Computed values

Formula  Symmetry  Method  Compression modulus [GPa]
W2Mo4AlGa  Pmmm, No. 47  PET-OMAD-S (machine-learned potential)  238
ordered K1.5Na1.5Bi  P3m1, No. 156  PET-OMat-S (machine-learned potential)  13
BaTaO3  Pm-3m  PBEsol  197
MnFe5Ni6  C2/m  PBEsol  193
La2Cu6P3  P-62m, No. 189  PBEsol  119
HfFe2Al  Immm  MACE-MPA-0 (machine-learned potential)  162
Rb2LiMnH6  P-3m1, No. 164  MACE-MPA-0 (machine-learned potential)  22
Co6PdPtNi  Cm, No. 8  EAM (force field)  186
Ba4GeTeBr2  P2/m, No. 10  SG4  21
lanthanum scandium oxide  P21/m, No. 11  PBEsol  103
Ta3TeSe5  Cm, No. 8  rVV10  42
Y2GaTe  Cmcm, No. 63  PBEsol  70
VWPd  P4/nmm, No. 129  PBEsol  233
VWIrRh5  Amm2, No. 38  PET-OMAD-S (machine-learned potential)  291
Zr2RuGe2  P4/mbm, No. 127  PET-MAD-S 1.6 (machine-learned potential)  153
Lu2C3N6  R32, No. 155  PBEsol  88
Ti3V2C5  C2/m  r2SCAN  286
Pt3Sn2SeS9  Cm, No. 8  MACE-MPA-0+D3(BJ) (machine-learned potential)  53
Ag2In3  C2/m, No. 12  MACE-MPA-0 (machine-learned potential)  48
Zr3Ru3Ge2Si  P-62m, No. 189  MACE-MPA-0 (machine-learned potential)  205
YLu3W4N12  C2, No. 5  SevenNet-l3i5 (machine-learned potential)  106
LaYAgAl  P4mm, No. 99  SevenNet-0 (machine-learned potential)  50
Na2LaYTe2S2  P2/m, No. 10  PET-OMat-S (machine-learned potential)  31
Rh2ZnGe  P4/mmm  PBEsol  205